Ru<sub>4</sub>Co<sub>2</sub>Ge<sub>2</sub>Si [Amm2, #38] was studied in r2SCAN+rVV10, where its formation energy per atom equals -0.1 eV per atom.